Computed values

SiAsSe (space group Pnna), at 600 K by r2SCAN+rVV10 => median mean free path (MFP) of heat-conducting phonons 32 nm, median vg of heat-carrying phonons 2.1 km/s, median lifetime of the phonons responsible for heat conduction 14 ps
FeSr2SbO6 (space group P21/c), at 600 K by r2SCAN+U => median mean free path (MFP) of heat-conducting phonons 1.8 nm, median vg of heat-carrying phonons 2.6 km/s, median lifetime of the phonons responsible for heat conduction 0.79 ps
AgAuS2 (space group C2/m), at 600 K by r2SCAN+rVV10 => median mean free path (MFP) of heat-conducting phonons 3.9 nm, median vg of heat-carrying phonons 1.7 km/s, median lifetime of the phonons responsible for heat conduction 2.0 ps
CrMnLaSr3O8 (space group Amm2), at 300 K by r2SCAN+U => median mean free path (MFP) of heat-conducting phonons 55 nm, median vg of heat-carrying phonons 3.5 km/s, median lifetime of the phonons responsible for heat conduction 13 ps
Ga2GeO4F2 (space group Pnma), at 300 K by r2SCAN meta-GGA => median mean free path (MFP) of heat-conducting phonons 110 nm, median vg of heat-carrying phonons 3.6 km/s, median lifetime of the phonons responsible for heat conduction 26 ps
HgMg3O4 (space group Pmn21), at 300 K by r2SCAN meta-GGA => median mean free path (MFP) of heat-conducting phonons 50 nm, median vg of heat-carrying phonons 2.4 km/s, median lifetime of the phonons responsible for heat conduction 36 ps
ilmenite SnCdO3 (space group R-3), at 300 K by r2SCAN meta-GGA => median mean free path (MFP) of heat-conducting phonons 78 nm, median vg of heat-carrying phonons 2.8 km/s, median lifetime of the phonons responsible for heat conduction 22 ps
YTlTe2 (space group R-3m), at 300 K by r2SCAN+rVV10 => median mean free path (MFP) of heat-conducting phonons 15 nm, median vg of heat-carrying phonons 1.6 km/s, median lifetime of the phonons responsible for heat conduction 9.1 ps
Zr4Sr3BaO12 (space group Pm), at 300 K by r2SCAN meta-GGA => median mean free path (MFP) of heat-conducting phonons 12 nm, median vg of heat-carrying phonons 3.0 km/s, median lifetime of the phonons responsible for heat conduction 4.2 ps
Ga5P3Te3 (space group Pmm2), at 300 K by r2SCAN+rVV10 => median mean free path (MFP) of heat-conducting phonons 55 nm, median vg of heat-carrying phonons 1.8 km/s, median lifetime of the phonons responsible for heat conduction 33 ps
Ga2ZnSe2S2 (space group C2), at 600 K by r2SCAN meta-GGA => median mean free path (MFP) of heat-conducting phonons 61 nm, median vg of heat-carrying phonons 2.4 km/s, median lifetime of the phonons responsible for heat conduction 23 ps
MnSnGeO6 (space group P42nm), at 300 K by r2SCAN+U => median mean free path (MFP) of heat-conducting phonons 89 nm, median vg of heat-carrying phonons 4.1 km/s, median lifetime of the phonons responsible for heat conduction 18 ps